Calculated properties

tetragonal YC2 (I4/mmm, #139) | r2SCAN | lowest optical phonon at the zone centre (negative if imaginary) 328.1 cm⁻¹
ordered Hg0.5Mg0.5S (P3m1, #156), uniaxial ε_[0001] = +2%, ε_⊥ = 0 | PBE | lowest optical phonon at the zone centre (negative if imaginary) 50.51 cm⁻¹
chalcopyrite CuGaSe2, under biaxial strain of +1% in the (001) plane | MACE-MPA-0+D3(BJ) (machine-learned potential) | lowest optical phonon at the zone centre (negative if imaginary) 60.98 cm⁻¹
monoclinic InTaO4 | r2SCAN | lowest optical phonon at the zone centre (negative if imaginary) 108.3 cm⁻¹
wurtzite BP | WC | lowest optical phonon at the zone centre (negative if imaginary) 210.9 cm⁻¹
W4Nb (R-3m) | PET-OMAD-S (machine-learned potential) | lowest optical phonon at the zone centre (negative if imaginary) 153.3 cm⁻¹
rock-salt ZrN, +4.5% equibiaxial strain in (110), other strain components zero | PBEsol | lowest optical phonon at the zone centre (negative if imaginary) 378.4 cm⁻¹
Sc5N4P (R-3m, #166) | MACE-MPA-0 (machine-learned potential) | lowest optical phonon at the zone centre (negative if imaginary) 114.7 cm⁻¹